DFT results

r2SCAN run on PdBaCl₄ (space group Pbcn), Ga_Pd, 1 in 4 finished: substitution energy = -0.51 eV
PBEsol run on SnTl₂MgTe₄ (space group I4̄2m), Ga_Sn, 1 in 4 finished: substitution energy = 0.06 eV
r²SCAN+SOC run on Ag2In (space group P-6m2), Al substituting for In (site 1 of 3), 1 in 16 (remark: doubtful: it includes the strain energy of another functional's geometry) finished: substitution energy = 0.05 eV
PBEsol run on AuRbI₄O₁₂ (space group C2), Sn_I (site 1 of 2), 1 in 8 finished: substitution energy = -0.93 eV
HSE06 run on damiaoite (In₂Pt), As_Pt, 1 in 8 finished: substitution energy = 1.12 eV
PBEsol run on Zr5N2 (space group P-1), Hf substituting for Zr (site 2 of 3), 1 in 20 finished: substitution energy = 0.01 eV
HSE06 run on post-titanite CaGe₂O₅, Mn_Ca, 1 in 4 finished: substitution energy = 3.14 eV
PBEsol run on Cu₃CaO₄ (space group Cmmm), Sb_Ca, 1 in 4 (remark: doubtful) finished: substitution energy = 4.37 eV
optB88-vdW run on ordered ZnSe₀.₇₅Te₀.₂₅ (space group Amm2), Sb_Te, 1 in 4 (remark: doubtful: it includes the strain energy of another functional's geometry) finished: substitution energy = 1.54 eV
r²SCAN+SOC run on B11 AuTi, Pb_Au, 1 in 16 (remark: doubtful: it includes the strain energy of another functional's geometry) finished: substitution energy = 1.33 eV
HSE06 run on Ba₂Se₃ (space group I4₁md), Cl_Se (5-fold site), 1 in 18 finished: substitution energy = -0.87 eV
r2SCAN run on SrN₆ (space group Fddd), O_N (3-fold site), 1 in 36 finished: substitution energy = -0.57 eV
SevenNet-l3i5 (machine-learned potential) run on Bi₄Ge₃O₁₂ (space group I4̄3d), Ru_Bi, 1 in 8 finished: substitution energy = 3.45 eV
r2SCAN run on Ti₅HfN₄O₆ (space group Cm), Ge_Ti (site 2 of 5), 1 in 15 finished: substitution energy = 5.02 eV
optPBE-vdW run on ordered In₀.₈Ga₀.₂N (space group R3m), Sb_N (site 5 of 5), 1 in 15 (remark: doubtful: it includes the strain energy of another functional's geometry) finished: substitution energy = 3.49 eV
r2SCAN run on IrNb (space group Pmma), Ti_Ir (site 1 of 2), 1 in 12 finished: substitution energy = 1.26 eV